According to r2SCAN + T-matrix, Er on Si's site in diamond cubic Si (Fd-3m) (charge -1, Er relaxed off the site) (remark: not checked against measurements; rough, as an atom is too loosely held to be harmonic) has a lowest resonant phonon-scattering frequency (sharp or broad, from the scattering phase shifts) of 0.98 THz.
According to PBEsol (partly with r2SCAN force constants) + T-matrix, Pd_Ge in zinc-blende Ge0.5Si0.5 (ordered model, neutral) (remark: not checked against measurements; rough, as its electronic state depends on the k-points; the real, disordered material conducts heat much less well; the force constants are rough) has a lowest resonant phonon-scattering frequency (sharp or broad, from the scattering phase shifts) of 1.1 THz.
According to r2SCAN + T-matrix, Y on Sn's site in rutile SnO2 (P42/mnm) (charge -1) (remark: not checked against measurements; the defect's scattering is probably a little low; a charged defect's resonance can depend on the cell's size) has a lowest resonant phonon-scattering frequency (sharp or broad, from the scattering phase shifts) of 2.6 THz.
At the HSE06 (partly with r2SCAN force constants) + T-matrix level, C on O's site in monoclinic HfO2 (P21/c) (threefold O site, charge -2) (remark: not checked against measurements; the defect's scattering is probably a little low; a charged defect's resonance can depend on the cell's size; the host's anharmonic force constants fit less well than usual) shows a lowest resonant phonon-scattering frequency (sharp or broad, from the scattering phase shifts) of 3.0 THz.
According to r2SCAN + T-matrix, H on C's site in 3C-SiC (F-43m) (neutral, 1 unpaired electron, H relaxed off the site) (remark: not checked against measurements; leaves out scattering by the defect's spin or reorientation) has a lowest resonant phonon-scattering frequency (sharp or broad, from the scattering phase shifts) of 5.0 THz.
According to PBEsol (partly with r2SCAN force constants) + T-matrix, a vacancy on O's site in ZnInGaO4 (R3m) (ordered model, (1 Ga + 3 In)-coordinated O site, charge +2) (remark: not checked against measurements; the defect's scattering is probably a little low; a charged defect's resonance can depend on the cell's size; the real, disordered material conducts heat much less well; a lower structure may have been missed; this charge state may not be the stable one) has a lowest resonant phonon-scattering frequency (sharp or broad, from the scattering phase shifts) of 2.3 THz.
According to HSE06 (partly with r2SCAN force constants) + T-matrix, Si_Ga in Ga1 N1 (charge +1) (remark: not checked against measurements; the defect's scattering is probably a little low; a charged defect's resonance can depend on the cell's size) has a lowest resonant phonon-scattering frequency (sharp or broad, from the scattering phase shifts) of 7.5 THz.
According to PBEsol (partly with r2SCAN force constants) + T-matrix, Li_Mg in Mg1 O1 (charge -1) (remark: not checked against measurements; the defect's scattering is probably a little low; a charged defect's resonance can depend on the cell's size) has a lowest resonant phonon-scattering frequency (sharp or broad, from the scattering phase shifts) of 13 THz.
According to r2SCAN + T-matrix, Br_O in O1 Zn1 (charge +1) (remark: not checked against measurements; the defect's scattering is probably a little low; a charged defect's resonance can depend on the cell's size) has a lowest resonant phonon-scattering frequency (sharp or broad, from the scattering phase shifts) of 2.1 THz.
At the r2SCAN + T-matrix level, Cl on As's site in zinc-blende GaAs (F-43m) (neutral, Cl relaxed off the site) (remark: not checked against measurements; rough, as an atom is too loosely held to be harmonic) shows a lowest resonant phonon-scattering frequency (sharp or broad, from the scattering phase shifts) of 1.1 THz.
According to r2SCAN + T-matrix, Mg_In in bixbyite In2O3 (Ia-3) (C2-symmetric In site, charge -1) (remark: not checked against measurements; the defect's scattering is probably a little low; a charged defect's resonance can depend on the cell's size) has a lowest resonant phonon-scattering frequency (sharp or broad, from the scattering phase shifts) of 4.8 THz.
At the PBEsol (partly with r2SCAN force constants) + T-matrix level, C_O in alpha-Ga2O3 (charge -1, 1 unpaired electron) (remark: not checked against measurements; the defect's scattering is probably a little low; a charged defect's resonance can depend on the cell's size; leaves out scattering by the defect's spin or reorientation; the change in the bonds probably reaches beyond the atoms calculated) shows a lowest resonant phonon-scattering frequency (sharp or broad, from the scattering phase shifts) of 3.2 THz.
According to r2SCAN + T-matrix, La_C in diamond (C) (charge -1) (remark: not checked against measurements) has a lowest resonant phonon-scattering frequency (sharp or broad, from the scattering phase shifts) of 4.3 THz.
At the r2SCAN + T-matrix level, Sb on Al's site in zinc-blende AlP (F-43m) (charge +2) (remark: not checked against measurements; the defect's scattering is probably a little low; a charged defect's resonance can depend on the cell's size) shows a lowest resonant phonon-scattering frequency (sharp or broad, from the scattering phase shifts) of 2.9 THz.
According to r2SCAN + T-matrix, Sb on Zn's site in zinc-blende ZnSe (F-43m) (charge +1) (remark: not checked against measurements; the defect's scattering is probably a little low; a charged defect's resonance can depend on the cell's size) has a lowest resonant phonon-scattering frequency (sharp or broad, from the scattering phase shifts) of 1.1 THz.
At the HSE06 (partly with r2SCAN force constants) + T-matrix level, C on Al's site in wurtzite AlN (P63mc) (neutral, 1 unpaired electron, C relaxed off the site) (remark: not checked against measurements; leaves out scattering by the defect's spin or reorientation) shows a lowest resonant phonon-scattering frequency (sharp or broad, from the scattering phase shifts) of 6.5 THz.
At the PBEsol (partly with r2SCAN force constants) + T-matrix level, C_i in beta-Si3N4 (P63/m) (charge -2) (remark: not checked against measurements; the defect's scattering is probably a little low; a charged defect's resonance can depend on the cell's size; this method makes the pure crystal's conductivity far too high) shows a lowest resonant phonon-scattering frequency (sharp or broad, from the scattering phase shifts) of 5.0 THz.
At the HSE06 (partly with r2SCAN force constants) + T-matrix level, Ni_i in sapphire (Al2O3) (charge +2, 2 unpaired electrons) (remark: not checked against measurements; the defect's scattering is probably a little low; a charged defect's resonance can depend on the cell's size; leaves out scattering by the defect's spin or reorientation) shows a lowest resonant phonon-scattering frequency (sharp or broad, from the scattering phase shifts) of 6.0 THz.
At the r2SCAN + T-matrix level, O_N in In1 N1 (charge +1) (remark: not checked against measurements; the defect's scattering is probably a little low; a charged defect's resonance can depend on the cell's size) shows a lowest resonant phonon-scattering frequency (sharp or broad, from the scattering phase shifts) of 5.7 THz.